Nb4Mo8IrRh3 (space group Cm, No. 8) was studied in HSE (remark: doubtful: it includes the strain energy of another functional's geometry), where its mixing enthalpy with respect to Ama2 NbMo2Ir and Ama2 NbMo2Rh equals -0.837 meV per atom.